We ran harmonic transition-state theory on RPBE//rev-vdW-DF2 on the loss of one O atom from adsorbed MoO2Cl2 to the Mo(110) surface, leaving MoOCl2* and O*, at a C2H5 precoverage of 3.6 per nm² (in-plane cell area 1.12 nm²) (remark: the layer rearranges into a higher form than its reference, and a lower one may exist; may be too fast, as any rise to the separated fragments isn't counted) and found that its log10 of the reactive sticking probability at 300 °C, assuming no blocking by the layer is 0.0.